Simulation summary

Crystal	Symmetry	Case	Method	Remark	Formation energy [eV]
LaYO3	Imma, No. 74	neutral La-site vacancy, La-rich	DFT (r2SCAN)	Another defect let the crystal relax to a form that is 18 meV per atom lower, so the crystal is unstable at 0 K	10.80